{"formula": "Hf2SnGeO8", "sg": "C222", "xc": "r2SCAN", "reciprocal of the direction-averaged inverse hole effective mass [mₑ]": 2.504, "maximum zone-centre vibrational frequency of the computational cell [1/cm]": 837.0, "mixing energy relative to HfSnO4 and HfGeO4 in the I-4m2 structure [meV atom⁻¹]": 6.029}
{"formula": "orthorhombic BeSeTe3Zn3", "sg": "Amm2", "xc": "AM05+U", "reciprocal of the direction-averaged inverse hole effective mass [mₑ]": 0.268}
{"formula": "SrCaZr2O6", "sg": "Imm2", "xc": "HSE03+SOC", "remark": "doubtful", "reciprocal of the direction-averaged inverse hole effective mass [mₑ]": 2.024}
{"formula": "monoclinic AsKO5Zr", "sg": "C2/c", "xc": "r2SCAN+D3(BJ)-ATM", "remark": "doubtful", "reciprocal of the direction-averaged inverse hole effective mass [mₑ]": 0.787}
{"formula": "tetragonal Hg2MgTe5Zn2", "sg": "I-4m2", "xc": "r2SCAN", "reciprocal of the direction-averaged inverse hole effective mass [mₑ]": 0.191}
{"formula": "rhombohedral Cs2N2S", "sg": "R-3m", "xc": "BEEF-vdW", "reciprocal of the direction-averaged inverse hole effective mass [mₑ]": 2.153, "Hill-averaged shear modulus GH [GPa]": 7.26, "Young's modulus E in the Hill approximation [GPa]": 18.47, "C11 [GPa]": 22.87, "C12 [GPa]": 9.13}
{"formula": "tetragonal Au2Ba4O8Sr", "sg": "I4/mmm", "xc": "TASK", "reciprocal of the direction-averaged inverse hole effective mass [mₑ]": 1.895}
{"formula": "AgCr2BiCl8", "sg": "I422", "xc": "r2SCAN", "remark": "not the ground state; doubtful", "reciprocal of the direction-averaged inverse hole effective mass [mₑ]": 4.156}